Calculated properties

Calculations on the SiCl2 adsorbate on Ni(111) with rev-vdW-DF2 yield a d_min(Cl–Ni), adsorbate Cl to surface Ni of 2.48 Å, a d_min(Si–Ni), adsorbate Si to surface Ni of 2.18 Å and a d_max(Cl-Si) within the adsorbate of 2.17 Å.